Simulation summary

According to HSE06, Pd8Pb2Bi (C2/m) has a calculated electronic band gap of 0.00 eV. According to TASK, monoclinic Cs2AlGaS4 (No. 5) has a calculated electronic band gap of 4.84 eV. At the HSE06 level, rhombohedral ScZn3AlO6 (No. 160) shows a calculated electronic band gap of 3.88 eV. According to r²SCAN+D3(BJ)-ATM, InGa3Al2N6 (C222) has a calculated electronic band gap of 2.24 eV. According to HSE06, monoclinic silicon (No. 12) (+1.2% biaxial strain in the (010) plane) has a calculated electronic band gap of 1.00 eV. Experimentally, unstrained Si (adamantine, Fd-3m) has a band gap of 1.12 eV (300 K). According to HSE06+D3, trigonal Hf4SnS7Se3 (No. 156) has a calculated electronic band gap of 1.29 eV. At the HSE06 level, tetragonal KZn4Bi3 (No. 123) shows a calculated electronic band gap of 0.00 eV. According to HSE06, B2 CoGa (+0.75% biaxial strain in the (111) plane) has a calculated electronic band gap of 0.00 eV.